According to DFT (PBE), FeCo4 in I4/mmm has a N(E) within ~0.2 eV of EF of 0.904 states/eV per atom, a spin polarization near the Fermi level of -62.56 % and a maximum local spin moment of 2.519 Bohr magnetons.
At the DFT (PBE) level, Pb4Zn2SeTe5 in Pm (under uniaxial strain of +1% in the [100] direction) shows an a of 7.857 angstrom, a b-axis lattice constant of 4.458 angstrom, a unit cell dimension c of 12.28 angstrom, a crystallographic density Dx of 6.675 g/cm^3, a mean nearest-neighbour distance of 2.850 angstrom and a distance from selenium to the closest atom in its first coordination shell of 2.929 angstrom.